Mg₄MnNb₃N₈ [R3̄m, no. 166] by r2SCAN meta-GGA => small-sphere absorption in water over the 400–700 nm range 9.8 μm²/μm³, small-sphere absorption in water over the 700–1350 nm range 16 μm²/μm³
LaMgAuGe₂ [I4̄m2, no. 119] by r2SCAN meta-GGA => bare intraband plasma frequency ħω_p 3.59 eV, lowest bare plasma energy over all polarisations 3.09 eV, lowest plasmon energy ħω_pl 13.86 eV, fraction of incident sunlight absorbed by an opaque specimen 48 %, VLT (10 nm film) 23 %, hyperbolic window width 0.00 eV